First-principles data

Calculations on ZnRh2Hf [P4/mmm, no. 123] with HSE06 (remark: without LO-TO splitting) yield a highest zone-center phonon of 220 cm-1. With r²SCAN, we obtain for CaAgSn3 [I4mm] (remark: without LO-TO splitting) a highest zone-center phonon of 183 cm-1. With HSE06, we obtain for InZr3 [Pmmm, no. 47] (remark: without LO-TO splitting) a highest zone-center phonon of 180 cm-1. With PBEsol, we obtain for Al2GaCu [Cmcm, no. 63] (remark: without LO-TO splitting) a highest zone-center phonon of 325 cm-1. With r²SCAN, we obtain for Cu3Nb [P4/nmm, no. 129] (remark: without LO-TO splitting) a highest zone-center phonon of 250 cm-1. With HSE06, we obtain for Rb4TeSeS4 [Cm, no. 8] (remark: without LO-TO splitting) a highest zone-center phonon of 387 cm-1. With HSE06, we obtain for Mo2W3Nb4 [P-3m1, no. 164] (remark: without LO-TO splitting) a highest zone-center phonon of 253 cm-1. Calculations on AlCu4Sc [F-43m, no. 216] with PBEsol (remark: without LO-TO splitting) yield a highest zone-center phonon of 347 cm-1.